Cs2HgF5 [No. 123] was studied in HSE06, where its DOS near E_F (about ±0.4 eV) equals 0.348 states/eV per atom.

A Ni substitutional on Rh in PuRh2 [No. 227] (1 of 16 replaced) was studied in PBEsol, where its DOS near E_F (about ±0.4 eV) equals 2.208 states/eV per atom, its spin polarization ratio near the Fermi energy equals 75.52 %, its M_tot per cell equals 38.56 Bohr magnetons and its maximum spin magnetic moment on a single atom equals 4.806 Bohr magnetons.

Ru substituting for Os in GdOs2Si2 [I4/mmm] (1 in 10) was studied in PBEsol, where its DOS near E_F (about ±0.4 eV) equals 0.596 states/eV per atom, its spin polarization ratio near the Fermi energy equals -8.06 %, its M_tot per cell equals 35.28 Bohr magnetons and its maximum spin magnetic moment on a single atom equals 7.009 Bohr magnetons.

An Al substitutional on Ge in SrRu2Ge2 [No. 139] (1 of 10 replaced) was studied in r²SCAN, where its DOS near E_F (about ±0.4 eV) equals 0.467 states/eV per atom.

Within HSEsol, Hf9In2Al [No. 123] is found to have a DOS near E_F (about ±0.4 eV) of 0.656 states/eV per atom.

Within PBEsol, YTiCu2Pd4 [No. 25] is found to have a DOS near E_F (about ±0.4 eV) of 0.547 states/eV per atom and a mixing enthalpy with respect to Pmm2 YTiPd6 and Pmm2 YTiCu6 of -39.80 meV atom⁻¹.

A neutral Pd monovacancy (site 3 of 5) in VPd14Ga [No. 123] (supercell of 32 atoms) was studied in r2SCAN+D3(BJ)-ATM, where its DOS near E_F (about ±0.4 eV) equals 1.098 states/eV per atom, its spin polarization ratio near the Fermi energy equals 21.51 %, its M_tot per cell equals 1.613 Bohr magnetons and its maximum spin magnetic moment on a single atom equals 1.709 Bohr magnetons.

Within HSE12s, TaWSe3Te [No. 156] is found to have a DOS near E_F (about ±0.4 eV) of 0.339 states/eV per atom.